Calculated properties

Task: estimate the PBEsol result for Ba2PbHfO6 (space group P4/mmm) (remark: doubtful).
Answer: average electron effective mass 0.27 m0

Q: What does r2SCAN give for MgMnZnN3 (space group Cc) (↑↓↑↓ spin stacking of (001) planes)?
A: The theoretical bandgap is 0.25 eV.

Q: What does B3PW91 give for Ge5Si3 (space group R3m) (+2.25% [0001] uniaxial strain, lateral dimensions fixed)?
A: The theoretical bandgap is 1.40 eV.

Task: estimate the r2SCAN result for LaNiGa2 (space group Cmmm) (P = 9 GPa).
Answer: length of lattice vector a 4.115 Å, lattice constant b 17.19 Å, c 4.104 Å, mass per unit volume 7.711 g/cm3 and average nearest-neighbor distance 2.566 Å

Q: What does SevenNet-0+D3(BJ) (machine-learned potential) give for KBiSn2O6 (space group Amm2) (-1% [010] uniaxial strain)?
A: The strain energy Es is 0.773 meV per atom and the σ_uniaxial (tensile > 0) is -1.789 GPa.

Q: What does PBE give for In3NPAs (space group P3m1) (+4.5% biaxial strain in the (0001) plane) (remark: doubtful)?
A: The strain energy Es is 31.17 meV per atom.

Task: estimate the PBE+D3(BJ) result for Ti2N2ClBr (space group Pmm2) (+0.75% biaxial strain in the (001) plane).
Answer: length of lattice vector a 3.323 Å, lattice constant b 3.958 Å, c 7.957 Å, mass per unit volume 3.794 g/cm3, average nearest-neighbor distance 2.178 Å and shortest N–neighbor distance in the first coordination shell 2.003 Å

Task: estimate the PBEsol result for GaAlP2 (space group R3m) ((11-20) biaxial strain, ε = -1.5%).
Answer: length of lattice vector a 3.824 Å, c 18.61 Å, mass per unit volume 3.312 g/cm3, average nearest-neighbor distance 2.339 Å, shortest Ga–neighbor distance in the first coordination shell 2.339 Å and distance from gallium to the furthest atom in its first coordination sphere 2.355 Å

Task: estimate the rSCAN result for TiAgCoAl (space group P4mm).
Answer: theoretical bandgap 0.00 eV

Task: estimate the PBE+U result for LiAgNi2F6 (space group Cmcm).
Answer: magnetization M 0.00 μB per atom

Task: estimate the PBE result for HfTiI8 (space group P2) (remark: doubtful: it includes the strain energy of another functional's geometry).
Answer: formation energy -1.00 eV atom⁻¹

Q: What does PBEsol give for HfMn6Sn6 (space group P6/mmm) (remark: doubtful: the average over energy may be far from the value at the Fermi level itself, and can even change the other way)?
A: The electronic density of states near the Fermi level (within about 0.4 eV) is 0.541 states/eV per atom and the spin polarization near EF is -1.39 %.

Q: What does r2SCAN give for L12 Pt3Sn?
A: The density of states at the Fermi level is 0.298 states/eV per atom and the mean magnitude of the group velocity on the Fermi surface is 3.141 10⁵ m/s.

Q: What does MACE-MPA-0 (machine-learned potential) give for ZrTiGe4O12 (space group C2)?
A: The bulk modulus B is 79 GPa.

Q: What does PBEsol give for 4H-SiC (+1% [0001] uniaxial strain)?
A: The directionally averaged hole effective mass (harmonic mean) is 0.694 m0.
Experiment gives unstrained SiC (4H, P63mc) a hole mass of 1 m_e (density-of-states).

Task: estimate the PBEsol result for LaYAl2O6 (space group R32) (+1.2% [0001] uniaxial strain).
Answer: strain energy Es 1.509 meV per atom and σ_uniaxial (tensile > 0) 4.003 GPa

Q: What does WC give for NbP (space group P-6m2) ((0001) biaxial strain, ε = +1.5%)?
A: The electronic density of states near the Fermi level (within about 0.2 eV) is 0.294 states/eV per atom and the mean magnitude of the group velocity on the Fermi surface is 3.276 10⁵ m/s.

Q: What does MS2 give for PbTa2O6 (space group R3)?
A: The theoretical bandgap is 3.18 eV.

Task: estimate the PBE result for GaAlAs2 (space group P3m1).
Answer: theoretical minimum direct energy gap 0.983 eV

Q: What does PBE give for Al2CO (space group P-6m2)?
A: The formation energy is -1.20 eV atom⁻¹.

Q: What does PBE give for Ni4Hg3Sn3 (space group P2/m)?
A: The theoretical bandgap is 0.00 eV.

Task: estimate the r2SCAN result for SiGe (space group R3m).
Answer: atomic volume 21.4 Å³/atom

Q: What does MACE-MPA-0 (machine-learned potential) give for MnFe2Co4Ni5 (space group Pmm2)?
A: The wavenumber of the lowest-lying optical phonon at the Brillouin zone centre (negative if imaginary) is 107.0 cm⁻¹.

Q: What does PBEsol give for Cu6TaNbTe8 (space group P-42m) (under biaxial strain of +1.6% in the (110) plane, other dimensions fixed)?
A: The strain energy Es is 3.201 meV per atom and the average in-plane stress (tensile positive) is 1.303 GPa.